Simulation summary

## Zr<sub>5</sub>Co (space group Cmcm), ISPIN = 1
r2SCAN results
average volume per atom: 20.9 Å^3/atom